Computed values

Ni3Al in Pm-3m, S trapped at a vacancy of Ni, S next to 8 Ni and 4 Al / r2SCAN (remark: run without spin, though r2SCAN would give the crystal moments) / shortest sulfur-nickel distance: 2.42 Å / shortest sulfur-aluminum distance: 2.67 Å / distance from S to the nearest ideal Ni lattice site (vacant): 0.00 Å